ωB97M(2)//PBE0-D3(BJ) predicts that the gas-phase reaction Rh(iPr-amd)3 + H2 → RhH(iPr-amd)2 + HiPr-amd (iPr-amd: N,N'-diisopropylacetamidinato) (remark: not checked against measurements; oxidative addition wasn't searched) has a ΔH‡ (298 K), one step, relative to separated reactants of 130.0 kJ mol⁻¹.